Simulation summary

At the HSE06 level, a substitutional Ni impurity at the Ir site in A15 IrV₃ (Pm3̄n, No. 223) (1-in-8 replacement) shows a density of states within about 0.4 eV of the Fermi level of 0.475 states/eV per atom. According to PBEsol, the (001) face of N₄Ti₄V (I4/m, No. 87) (t_film = 8.4 Å) has a surface energy of 1.73 J/m². At the HSE06 level, a substitutional Ge impurity at the Sn site in Sc₅Sn₃ (P6₃/mcm, No. 193) (16.7% Ge doping) shows a density of states within about 0.4 eV of the Fermi level of 0.471 states/eV per atom. According to HSE06+D3(BJ), a two-dimensional crystal of TiS₂ (titanium disulfide) (C2/m, No. 12) (1 layer thick) has a calculated smallest direct gap of 1.177 eV. According to r2SCAN, Ge₃SiTi₂ (C2, No. 5) has a formation energy of -0.41 eV per atom. At the LDA level, the (100) face of B₂Co₂Mg (I4/mmm, No. 139) (t_film = 5.1 Å) shows a calculated band gap of 0.00 eV. At the rev-vdW-DF2 level, a substitutional Re impurity at the Ge site in As₂Ge₂Te₅ (P3̄m1, No. 164) (12.5% Re doping) (remark: doubtful: the moment doesn't fit the electron count, so bands are partly filled on this k-mesh) shows a net spin moment of the cell of 1.221 μB and a largest spin moment on one atom of 0.633 μB. At the r2SCAN level, a substitutional Sb impurity at the Te site (next to 2 Cd and 2 Mg) in Cd₂MgSTe₂ (Cm, No. 8) (1-in-12 replacement) (remark: doubtful) shows a substitution energy of 2.18 eV. According to LAK, a substitutional N impurity at the O site (site 3 of 4) in O₇ScTi₂Y (C2, No. 5) (14.3% N doping) has a net spin moment of the cell of 1 μB and a largest spin moment on one atom of 0.578 μB. At the PBEsol level, the (0001) face of Ga₂Mn₂Si (P3̄m1, No. 164) (t_film = 10.0 Å) shows a surface energy of 1.77 J/m². At the LDA level, the (0001) face of Mg₄PdZn₂ (R3̄m, No. 166) (t_film = 21.6 Å) shows a density of states within about 0.2 eV of the Fermi level of 0.373 states/eV per atom. According to PET-OMat-S (machine-learned potential), a neutral vacancy on the Cd sublattice (site 2 of 3) in Cd₃S₄Se₄Zn₅ (P3m1, No. 156) (48-atom host supercell, chemical potentials taken from the elemental phases) has a formation energy of 2.32 eV. According to EAM (force field), the (100) face of CoTa₂ (I4/mcm, No. 140) (t_film = 9.1 Å) has a surface energy of 2.42 J/m². At the HSE06+BSE level, the (112̄0) face of CuScSe₂ (P3m1, No. 156) (t_film = 3.9 Å) shows a binding energy of the lowest direct exciton of 1.108 eV and an energy of the lowest bright exciton of 1.561 eV. According to MS-B86bl, the (100) face of AuNiPdTi (I4̄m2, No. 119) (t_film = 11.5 Å) has a calculated band gap of 0.00 eV. At the LDA level, the (100) face of Al₅As₃P₂ (C2, No. 5) (t_film = 17.7 Å) shows an ionization energy of 5.06 eV.